DFT results

1. alpha-quartz O2Si, Ga–P complex (Ga(Si)–P(Si)), charge -1, spin 1/2, about C1 symmetry, nucleus: O with 1 Si at 1.61 Å and 1 P at 1.69 Å, 1.69 Å from the atom with the most spin: HSE06 (remark: this charge is never the stable one) ¹⁷O HFC principal value Aii (lowest in magnitude) -122 MHz, ¹⁷O principal hyperfine coupling constant (middle by magnitude) -124 MHz, largest-magnitude principal value of the ¹⁷O hyperfine tensor -207 MHz, core-polarization contribution to the ¹⁷O isotropic hyperfine coupling constant 20.7 MHz